Computed values

[r2SCAN+U+rVV10] monoclinic Co1 Mn5 O12 in C2/m, absolute temperature 300 K: frequency below which heat is carried (50%) = 156 cm-1, frequency below which heat is carried (90%) = 308 cm-1
[r2SCAN+U] orthorhombic Fe1 Mg1 O4 Sc1 in Imma, absolute temperature 300 K: frequency below which heat is carried (50%) = 88 cm-1, frequency below which heat is carried (90%) = 221 cm-1
[r2SCAN+U] orthorhombic Ag1 Mn1 O4 Pd1 in Imma, absolute temperature 300 K: frequency below which heat is carried (50%) = 59 cm-1, frequency below which heat is carried (90%) = 280 cm-1
[r2SCAN+rVV10] monoclinic ordered CuInTe1.5S0.5 in C2, absolute temperature 300 K: frequency below which heat is carried (50%) = 30 cm-1, frequency below which heat is carried (90%) = 64 cm-1
[r2SCAN] orthorhombic terbium metaborate (TbB3O6) in Pbcn, absolute temperature 300 K: frequency below which heat is carried (50%) = 78 cm-1, frequency below which heat is carried (90%) = 509 cm-1
[r2SCAN] monoclinic Cl4 Os1 Sc4 in C2/c, absolute temperature 300 K: frequency below which heat is carried (50%) = 51 cm-1, frequency below which heat is carried (90%) = 144 cm-1
[r2SCAN+U] rhombohedral B6 Cr1 O18 Sr6 Y1 in R-3, absolute temperature 300 K: frequency below which heat is carried (50%) = 55 cm-1, frequency below which heat is carried (90%) = 144 cm-1
[r2SCAN] CaPO3 in P21/c, at 300 K: frequency below which heat is carried (50%) = 55 cm-1, frequency below which heat is carried (90%) = 132 cm-1
[r2SCAN] monoclinic calcium nitride (Ca3N2) in C2/m, absolute temperature 300 K: frequency below which heat is carried (50%) = 81 cm-1, frequency below which heat is carried (90%) = 255 cm-1
[r2SCAN+rVV10] Ba2MnSe3 in Pnma, at 300 K: frequency below which heat is carried (50%) = 39 cm-1, frequency below which heat is carried (90%) = 90 cm-1
[r2SCAN] monoclinic Bi1 K1 O2 in C2/c, absolute temperature 300 K: frequency below which heat is carried (50%) = 33 cm-1, frequency below which heat is carried (90%) = 265 cm-1
[r2SCAN+U] rhombohedral B2 Co1 O6 Sn1 in R-3, absolute temperature 300 K: frequency below which heat is carried (50%) = 93 cm-1, frequency below which heat is carried (90%) = 208 cm-1
[r2SCAN+U] orthorhombic Ni4 O5 Zn1 in Immm, absolute temperature 600 K: frequency below which heat is carried (50%) = 70 cm-1, frequency below which heat is carried (90%) = 232 cm-1
[r2SCAN+U] rhombohedral nickel stannate (NiSnO3) in R3c, absolute temperature 600 K: frequency below which heat is carried (50%) = 70 cm-1, frequency below which heat is carried (90%) = 206 cm-1
[r2SCAN] triclinic Lu4 O12 Zr3 in P1, absolute temperature 300 K: frequency below which heat is carried (50%) = 46 cm-1, frequency below which heat is carried (90%) = 129 cm-1
[r2SCAN+rVV10] rock-salt calcium selenide, absolute temperature 600 K: frequency below which heat is carried (50%) = 86 cm-1, frequency below which heat is carried (90%) = 135 cm-1
[r2SCAN] monoclinic silver indium tungstate (AgInW2O8) in C2/c, absolute temperature 600 K: frequency below which heat is carried (50%) = 54 cm-1, frequency below which heat is carried (90%) = 474 cm-1
[r2SCAN] rhombohedral B2 Ba2 Mg1 O6 in R-3m, absolute temperature 600 K: frequency below which heat is carried (50%) = 87 cm-1, frequency below which heat is carried (90%) = 299 cm-1
[r2SCAN] rhombohedral Ca1 O6 P2 Rb2 in R-3m, absolute temperature 600 K: frequency below which heat is carried (50%) = 84 cm-1, frequency below which heat is carried (90%) = 502 cm-1
[r2SCAN] rhombohedral Co1 Cr3 Mg2 S8 in R-3m, absolute temperature 300 K: frequency below which heat is carried (50%) = 64 cm-1, frequency below which heat is carried (90%) = 165 cm-1
[r2SCAN] CaAlH5 in P21/c, at 300 K: frequency below which heat is carried (50%) = 82 cm-1, frequency below which heat is carried (90%) = 154 cm-1
[r2SCAN+U] orthorhombic Co1 F6 Fr1 Ni1 in Imma, absolute temperature 300 K: frequency below which heat is carried (50%) = 77 cm-1, frequency below which heat is carried (90%) = 298 cm-1
[r2SCAN] orthorhombic dicalcium cuprate (Ca2CuO3) in Immm, absolute temperature 300 K: frequency below which heat is carried (50%) = 111 cm-1, frequency below which heat is carried (90%) = 272 cm-1
[r2SCAN+U] rhombohedral Ba4 Co1 O12 Re2 in R-3m, absolute temperature 300 K: frequency below which heat is carried (50%) = 55 cm-1, frequency below which heat is carried (90%) = 290 cm-1
[r2SCAN] trigonal As2 O6 Tl1 in P-31m, absolute temperature 300 K: frequency below which heat is carried (50%) = 134 cm-1, frequency below which heat is carried (90%) = 351 cm-1
[r2SCAN+U] α-cobalt sulphate, absolute temperature 600 K: frequency below which heat is carried (50%) = 89 cm-1, frequency below which heat is carried (90%) = 253 cm-1
[r2SCAN] orthorhombic La1 O16 V4 Y3 in C222, absolute temperature 600 K: frequency below which heat is carried (50%) = 69 cm-1, frequency below which heat is carried (90%) = 201 cm-1
[r2SCAN+U] LiNbO3-type manganese(II) titanate, absolute temperature 600 K: frequency below which heat is carried (50%) = 81 cm-1, frequency below which heat is carried (90%) = 262 cm-1
[r2SCAN] cubic Au1 Ge1 Sc1 in F-43m, absolute temperature 600 K: frequency below which heat is carried (50%) = 43 cm-1, frequency below which heat is carried (90%) = 68 cm-1
[r2SCAN] orthorhombic Lu1 O9 Ta3 in Pnma, absolute temperature 600 K: frequency below which heat is carried (50%) = 65 cm-1, frequency below which heat is carried (90%) = 288 cm-1
[r2SCAN] tetragonal Ag2 O8 Sr5 in I4/mmm, absolute temperature 300 K: frequency below which heat is carried (50%) = 54 cm-1, frequency below which heat is carried (90%) = 301 cm-1
[r2SCAN+U] heterosite iron(III) phosphate, absolute temperature 600 K: frequency below which heat is carried (50%) = 70 cm-1, frequency below which heat is carried (90%) = 193 cm-1